- trigonal MnNbP2 (P-3m1), (10-10) facet, 11.5 Å thick film: optB86b-vdW net moment 0.65 μB per atom
- monoclinic GaAl6 (C2/m), (100) facet, 4.7 Å thick film: MACE-MPA-0 (machine-learned potential) surface energy 0.82 J/m²